With SevenNet-0 (machine-learned potential), we obtain for NbO4Ti (space group Cmmm) a volume per atom of 11.5 Å³ per atom.
With PBE, we obtain for C2CaCdO6 (space group P21/c) an E_f of -1.83 eV atom⁻¹.
Calculations on a thin film exposing the (110) face of indium(III) antimonide (thickness: approx. 9 Å) with PBE yield a computed direct band gap of 0.703 eV.
With PBE, we obtain for STe2Zr3 (10-10) (space group R32) (9.2 Å thick) a computed bandgap of 0.00 eV.
Calculations on Ge2NiZr (space group Pmn21) with PET-OMat-S (machine-learned potential) yield a volume per atom of 16.6 Å³ per atom.
With PET-OMat-S (machine-learned potential), we obtain for Al6Co2RhRu3 (space group Cmmm) an E_f of -0.72 eV atom⁻¹.
With r²SCAN, we obtain for a neutral Ti interstitial in ZrTiO4 (space group Pmc21) (24-atom cell) a total magnetization of the cell of 2 Bohr magnetons and a largest single-site spin moment (m_max) of 0.688 Bohr magnetons.
With LDA, we obtain for a neutral Te vacancy (next to 3 Bi and 3 Ge) in a sheet of GeBiSbTe4 (28-atom cell) a vertical distance between the top and bottom atoms of 10.94 Å, an average displacement of first-nearest-neighbor atoms away from the defect site of -0.076 Å and a largest displacement of a host atom of 0.208 Å.
With r²SCAN, we obtain for a neutral In monovacancy (VIn) in ε-Au3In (32-atom simulation cell) a DOS within ~0.4 eV of EF of 0.306 states/eV per atom.
With r²SCAN, we obtain for a neutral P-on-N antisite (PN) in B2NP (space group P-4m2) (32-atom simulation cell) an average displacement of first-nearest-neighbor atoms away from the defect site of 0.250 Å and a largest displacement of a host atom of 0.254 Å.
Calculations on a neutral In monovacancy (VIn) in a sheet of indium monotelluride (36-atom simulation cell) with AM05 (remark: doubtful) yield a total magnetization of the cell of 0.002 Bohr magnetons and a largest single-site spin moment (m_max) of 0.000 Bohr magnetons.
Calculations on a neutral Zn monovacancy (VZn) in CdO6Sn2Zn (space group R3) (40-atom simulation cell) with PW91 yield a total magnetization of the cell of 2 Bohr magnetons and a largest single-site spin moment (m_max) of 0.161 Bohr magnetons.
With MACE-MPA-0 (machine-learned potential), we obtain for a neutral In monovacancy (VIn) in IGZO (space group R3m) (28-atom host supercell, chemical potentials taken from the elemental phases) a ΔEf of 7.80 eV.
Calculations on AlGa2O6Sc (space group R3) with HSE06 yield a computed bandgap of 5.46 eV.
With PBEsol+D3(BJ), we obtain for zinc silicon nitride (11-20) (space group P3m1) (6.1 Å thick) an ionization potential of 5.43 eV.
With PBE, we obtain for O-site P (PO) in tellurium dioxide (space group P43212) (1/16 substitution) a total magnetization of the cell of 1 Bohr magnetons and a largest single-site spin moment (m_max) of 0.311 Bohr magnetons.